Calculated properties

TiNbAl6 in C2/m by PBEsol (remark: without LO-TO splitting) => top optical phonon 353 cm⁻¹
NbIr3 intermetallic in Pm-3m, +1% strain applied along the [110] axis by HSE06 (remark: without LO-TO splitting) => top optical phonon 182 cm⁻¹
Si3Ge2Sn in I-4m2 by GFN1-xTB (tight binding) (remark: without LO-TO splitting) => top optical phonon 418 cm⁻¹
Al4P2AsSb in Pmm2, at 1.5 GPa by r2SCAN (remark: without LO-TO splitting) => top optical phonon 414 cm⁻¹